Relaxed structures from a DFT study of SiH3SiHSiH3 adsorbed on Si-terminated TaSi2(10-12) precovered with 7.9 Br per nm²

They can include metastable forms and reference structures, such as a clean host or a free molecule. Learned potentials proposed many of the starting structures, and made any amorphous part.

A slab (Br12H7Si63Ta27), relaxed in rev-vdW-DF2 with the first 45 atoms held:
109
Lattice="14.3049 0 0 -4.6427 10.6756 0 0 0 27.5" pbc="T T F"
Si 10.787 1.638 6
Si 6.519 2.264 6.038
Si -0.298 5.197 6
Si 9.74 5.822 6.038
Si 2.923 8.755 6
Si -1.344 9.381 6.038
Si 13.721 0.529 6.488
Si 2.636 4.087 6.488
Si 5.857 7.646 6.488
Ta 8.317 0.564 6.88
Si 4.068 1.101 6.86
Ta 11.538 4.123 6.88
Si 7.289 4.66 6.86
Ta 0.454 7.681 6.88
Si 10.509 8.218 6.86
Ta 0.257 3.004 7.31
Ta 3.478 6.563 7.31
Ta 6.698 10.121 7.31
Ta 1.67 0.107 7.74
Ta 4.891 3.665 7.74
Ta 8.112 7.224 7.74
Si 9.069 3.049 7.759
Si -2.015 6.607 7.759
Si 1.205 10.166 7.759
Si 12.182 1.921 8.132
Si 1.098 5.48 8.132
Si 4.319 9.038 8.132
Si 6.761 2.045 8.581
Si 2.493 2.671 8.62
Si 9.981 5.604 8.581
Si 5.714 6.229 8.62
Si -1.103 9.162 8.581
Si 8.935 9.788 8.62
Si 9.695 0.936 9.069
Si -1.389 4.494 9.069
Si 1.831 8.053 9.069
Si 0.042 1.508 9.442
Si 3.263 5.067 9.442
Si 6.483 8.625 9.442
Ta 4.291 0.971 9.461
Ta 7.512 4.53 9.461
Ta 10.733 8.088 9.461
Ta 10.536 3.411 9.891
Ta -0.548 6.97 9.891
Ta 2.672 10.528 9.891
Ta 0.853 4.041 10.231
Ta 11.956 0.521 10.304
Si 5.05 3.469 10.297
Si 8.264 7.005 10.319
Ta 4.092 7.621 10.315
Si -2.786 10.589 10.362
Si 8.184 2.319 10.684
Si 11.377 5.87 10.689
Si 0.292 9.428 10.693
Si 2.737 2.468 11.113
Si 4.92 10.217 11.139
Si 9.115 9.562 11.211
Si 12.765 3.072 11.301
Si 5.889 6.017 11.274
Si 1.677 6.619 11.268
Si 5.674 1.355 11.692
Si 8.884 4.9 11.721
Si -2.169 8.473 11.775
Ta 6.73 8.559 11.949
Ta 3.492 4.908 11.957
Ta 0.337 1.433 12.059
Si 10.408 1.96 12.147
Si -0.814 5.499 12.143
Si 2.435 9.001 12.061
Ta 6.525 3.763 12.384
Ta 9.761 7.336 12.386
Ta 3.264 0.315 12.583
Ta 7.943 0.803 12.791
Si 1.096 4.306 12.79
Ta 11.109 4.457 12.855
Ta 0.081 7.984 12.878
Si 4.427 7.979 12.912
Si 12.014 0.368 12.957
Si -3.734 9.855 13.13
Si 4.227 2.745 13.185
Si 7.372 6.338 13.248
Si 8.769 3.112 13.487
Si 0.965 10.317 13.469
Si -2.269 6.733 13.739
Si 5.291 10.081 13.811
Si 1.945 2.409 13.94
Br 3.814 6.202 14.295
Si 13.542 1.334 14.476
Br 9.356 8.647 14.757
Br -1.503 3.585 14.88
Br 5.66 3.393 15.013
Br 9.64 4.302 15.24
Br 0.857 7.522 15.212
Br -1.887 10.287 15.172
Br 6.902 0.265 15.292
Br 7.044 6.463 15.527
Br 5.561 9.611 16.043
Br 2.072 3.129 16.083
Br -2.35 6.765 16.052
Si 13.347 0.856 16.824
H 10.246 1.912 16.769
H 0.082 1.794 17.354
Si 11.357 1.745 17.74
H 8.323 8.413 17.696
H -3.647 9.137 17.743
Si 9.245 9.552 17.972
H 11.682 3.077 18.34
H 10.914 0.825 18.833
H 9.084 9.966 19.402

A slab (Br12H7Si63Ta27), relaxed in rev-vdW-DF2 with the first 45 atoms held:
109
Lattice="14.3049 0 0 -4.6427 10.6756 0 0 0 27.5" pbc="T T F"
Si 10.787 1.638 6
Si 6.519 2.264 6.038
Si -0.298 5.197 6
Si 9.74 5.822 6.038
Si 2.923 8.755 6
Si -1.344 9.381 6.038
Si 13.721 0.529 6.488
Si 2.636 4.087 6.488
Si 5.857 7.646 6.488
Ta 8.317 0.564 6.88
Si 4.068 1.101 6.86
Ta 11.538 4.123 6.88
Si 7.289 4.66 6.86
Ta 0.454 7.681 6.88
Si 10.509 8.218 6.86
Ta 0.257 3.004 7.31
Ta 3.478 6.563 7.31
Ta 6.698 10.121 7.31
Ta 1.67 0.107 7.74
Ta 4.891 3.665 7.74
Ta 8.112 7.224 7.74
Si 9.069 3.049 7.759
Si -2.015 6.607 7.759
Si 1.205 10.166 7.759
Si 12.182 1.921 8.132
Si 1.098 5.48 8.132
Si 4.319 9.038 8.132
Si 6.761 2.045 8.581
Si 2.493 2.671 8.62
Si 9.981 5.604 8.581
Si 5.714 6.229 8.62
Si -1.103 9.162 8.581
Si 8.935 9.788 8.62
Si 9.695 0.936 9.069
Si -1.389 4.494 9.069
Si 1.831 8.053 9.069
Si 0.042 1.508 9.442
Si 3.263 5.067 9.442
Si 6.483 8.625 9.442
Ta 4.291 0.971 9.461
Ta 7.512 4.53 9.461
Ta 10.733 8.088 9.461
Ta 10.536 3.411 9.891
Ta -0.548 6.97 9.891
Ta 2.672 10.528 9.891
Ta 11.939 0.519 10.27
Si 5.051 3.43 10.31
Ta 0.853 4.081 10.288
Si 8.26 7.01 10.303
Ta 4.093 7.638 10.35
Si -2.779 10.573 10.336
Si 8.183 2.292 10.717
Si 11.347 5.892 10.673
Si 0.289 9.433 10.684
Si 2.67 2.417 11.129
Si 12.822 3.117 11.154
Si 1.722 6.69 11.215
Si 9.151 9.582 11.196
Si 4.92 10.224 11.154
Si 5.866 5.994 11.29
Si 8.881 4.929 11.717
Si 5.73 1.292 11.784
Si -2.252 8.492 11.805
Ta 6.774 8.549 11.931
Ta 0.28 1.441 12.005
Ta 3.461 4.88 11.991
Si -0.88 5.476 12.055
Si 10.431 1.898 12.177
Si 2.399 9.067 12.165
Ta 6.519 3.744 12.409
Ta 9.731 7.361 12.378
Ta 3.374 0.203 12.458
Si 12.268 0.369 12.83
Ta 11.13 4.412 12.779
Ta 0.022 7.984 12.808
Ta 8.051 0.812 12.941
Si 4.476 8.189 12.996
Si 1.146 5.351 13.132
Si 4.13 2.662 13.164
Si -3.722 9.981 13.222
Si 7.386 6.313 13.259
Si 8.811 3.206 13.478
Si 1.668 3.074 13.637
Si 12.888 2.701 13.723
Si -2.296 6.698 13.685
Si 1.021 10.267 13.808
Si 5.607 10.18 13.86
Br 4.066 6.21 14.269
Br 9.345 8.689 14.76
Br 5.573 3.235 14.976
Br 0.934 6.823 15.047
Br -2.098 10.495 15.034
Br 9.992 4.11 15.243
Br 8.13 1.09 15.556
Br 7.249 6.271 15.557
Br 12.962 2.09 15.923
Br 1.953 3.321 15.907
Br -2.297 6.833 15.985
Br 6.216 9.755 16.001
Si 0.997 9.982 16.229
H 3.704 8.167 16.343
H -0.16 9.043 16.418
Si 2.748 8.813 17.281
H 3.907 1.777 17.466
Si 5.145 1.007 17.78
H 6.281 1.953 17.98
H 2.101 7.737 18.1
H 3.503 9.724 18.194
H 4.919 0.256 19.057

A slab (Br12H7Si63Ta27), relaxed in rev-vdW-DF2 with the first 45 atoms held:
109
Lattice="14.3049 0 0 -4.6427 10.6756 0 0 0 27.5" pbc="T T F"
Si 10.787 1.638 6
Si 6.519 2.264 6.038
Si -0.298 5.197 6
Si 9.74 5.822 6.038
Si 2.923 8.755 6
Si -1.344 9.381 6.038
Si 13.721 0.529 6.488
Si 2.636 4.087 6.488
Si 5.857 7.646 6.488
Ta 8.317 0.564 6.88
Si 4.068 1.101 6.86
Ta 11.538 4.123 6.88
Si 7.289 4.66 6.86
Ta 0.454 7.681 6.88
Si 10.509 8.218 6.86
Ta 0.257 3.004 7.31
Ta 3.478 6.563 7.31
Ta 6.698 10.121 7.31
Ta 1.67 0.107 7.74
Ta 4.891 3.665 7.74
Ta 8.112 7.224 7.74
Si 9.069 3.049 7.759
Si -2.015 6.607 7.759
Si 1.205 10.166 7.759
Si 12.182 1.921 8.132
Si 1.098 5.48 8.132
Si 4.319 9.038 8.132
Si 6.761 2.045 8.581
Si 2.493 2.671 8.62
Si 9.981 5.604 8.581
Si 5.714 6.229 8.62
Si -1.103 9.162 8.581
Si 8.935 9.788 8.62
Si 9.695 0.936 9.069
Si -1.389 4.494 9.069
Si 1.831 8.053 9.069
Si 0.042 1.508 9.442
Si 3.263 5.067 9.442
Si 6.483 8.625 9.442
Ta 4.291 0.971 9.461
Ta 7.512 4.53 9.461
Ta 10.733 8.088 9.461
Ta 10.536 3.411 9.891
Ta -0.548 6.97 9.891
Ta 2.672 10.528 9.891
Ta 11.938 0.524 10.292
Si 5.04 3.452 10.302
Ta 0.871 4.074 10.345
Si 8.31 7.016 10.339
Ta 4.075 7.634 10.272
Si -2.815 10.546 10.309
Si 8.128 2.334 10.67
Si 11.378 5.875 10.692
Si 0.319 9.412 10.709
Si 9.109 9.532 11.127
Si 12.801 3.133 11.22
Si 5.926 6.027 11.203
Si 1.698 6.659 11.152
Si 4.96 10.229 11.155
Si 2.648 2.435 11.285
Si 5.664 1.375 11.707
Si 8.843 4.93 11.793
Si -2.138 8.411 11.774
Ta 3.549 4.986 11.931
Ta 0.241 1.325 11.993
Ta 6.72 8.557 12.013
Si 10.213 1.912 12.055
Si -0.816 5.526 12.188
Si 2.557 9.018 12.167
Ta 3.303 0.19 12.401
Ta 6.512 3.807 12.376
Ta 9.812 7.318 12.484
Ta 7.912 0.851 12.77
Ta 11.112 4.433 12.818
Si 4.378 7.478 12.842
Ta 0.182 7.951 12.923
Si 1.246 4.551 12.963
Si 12.234 1.779 13.142
Si 7.365 6.41 13.205
Si -3.738 9.78 13.152
Si 4.172 2.755 13.259
Si 0.942 10.346 13.484
Si 8.794 3.139 13.66
Si 5.006 9.794 13.728
Si 8.118 10.167 13.66
Si 2.331 6.563 13.834
Si -2.208 6.709 13.847
Br 0.86 2.644 14.305
Br 6.154 5.154 14.781
Br -2.292 10.343 14.942
Br 12.051 3.308 15.044
Br 9.12 6.859 15.072
Br 6.795 0.61 15.221
Br 0.411 8.377 15.507
Br 4.062 2.683 15.557
Br 5.036 9.122 15.92
Br 8.404 10.355 15.935
Br 8.787 3.211 15.953
Br 2.77 5.992 15.99
Si -2.008 6.481 16.305
H -0.662 5.819 16.417
H -1.588 9.645 17.491
H 11.151 3.707 17.783
Si 11.007 5.189 17.837
H 9.568 5.576 17.895
Si -2.038 8.278 17.867
H -3.436 8.375 18.395
H -1.146 7.791 18.964
H 11.637 5.626 19.127

A slab (Br12Si60Ta27), relaxed in rev-vdW-DF2 with the first 45 atoms held:
99
Lattice="14.3049 0 0 -4.6427 10.6756 0 0 0 27.5" pbc="T T F"
Si 10.787 1.638 6
Si 6.519 2.264 6.038
Si -0.298 5.197 6
Si 9.74 5.822 6.038
Si 2.923 8.755 6
Si -1.344 9.381 6.038
Si 13.721 0.529 6.488
Si 2.636 4.087 6.488
Si 5.857 7.646 6.488
Ta 8.317 0.564 6.88
Si 4.068 1.101 6.86
Ta 11.538 4.123 6.88
Si 7.289 4.66 6.86
Ta 0.454 7.681 6.88
Si 10.509 8.218 6.86
Ta 0.257 3.004 7.31
Ta 3.478 6.563 7.31
Ta 6.698 10.121 7.31
Ta 1.67 0.107 7.74
Ta 4.891 3.665 7.74
Ta 8.112 7.224 7.74
Si 9.069 3.049 7.759
Si -2.015 6.607 7.759
Si 1.205 10.166 7.759
Si 12.182 1.921 8.132
Si 1.098 5.48 8.132
Si 4.319 9.038 8.132
Si 6.761 2.045 8.581
Si 2.493 2.671 8.62
Si 9.981 5.604 8.581
Si 5.714 6.229 8.62
Si -1.103 9.162 8.581
Si 8.935 9.788 8.62
Si 9.695 0.936 9.069
Si -1.389 4.494 9.069
Si 1.831 8.053 9.069
Si 0.042 1.508 9.442
Si 3.263 5.067 9.442
Si 6.483 8.625 9.442
Ta 4.291 0.971 9.461
Ta 7.512 4.53 9.461
Ta 10.733 8.088 9.461
Ta 10.536 3.411 9.891
Ta -0.548 6.97 9.891
Ta 2.672 10.528 9.891
Ta 11.95 0.518 10.271
Si 5.045 3.454 10.305
Ta 0.852 4.09 10.312
Si 8.262 7 10.317
Ta 4.098 7.62 10.335
Si -2.772 10.573 10.347
Si 8.182 2.313 10.693
Si 11.33 5.882 10.676
Si 0.271 9.432 10.7
Si 2.688 2.427 11.132
Si 4.938 10.21 11.126
Si 12.806 3.107 11.158
Si 1.728 6.679 11.198
Si 9.142 9.567 11.205
Si 5.881 6.006 11.306
Si 5.695 1.335 11.703
Si 8.86 4.908 11.749
Si -2.209 8.465 11.833
Ta 6.766 8.549 11.945
Ta 0.272 1.442 12.03
Ta 3.484 4.882 11.984
Si 2.444 8.989 12.045
Si 10.409 1.887 12.134
Si -0.922 5.463 12.06
Ta 6.508 3.748 12.42
Ta 9.748 7.347 12.394
Ta 3.299 0.248 12.555
Si 12.232 0.34 12.85
Ta 7.992 0.773 12.802
Ta 11.106 4.383 12.79
Ta 0.085 7.939 12.861
Si 1.129 5.159 12.994
Si 4.473 8.143 12.979
Si 4.158 2.689 13.197
Si -3.746 9.932 13.169
Si 7.399 6.33 13.277
Si 8.785 3.108 13.491
Si 0.996 10.281 13.47
Si 12.845 2.656 13.734
Si 1.757 2.954 13.735
Si -2.286 6.649 13.729
Si 5.484 10.231 13.838
Br 3.947 6.259 14.311
Br 9.477 8.721 14.828
Br 5.602 3.353 15.015
Br 0.901 7.55 15.23
Br -1.775 10.422 15.159
Br 6.946 0.238 15.287
Br 9.938 3.995 15.277
Br 7.241 6.364 15.568
Br 12.948 2.004 15.927
Br 1.967 3.278 15.987
Br -2.257 6.606 16.017
Br 5.78 9.845 16.058
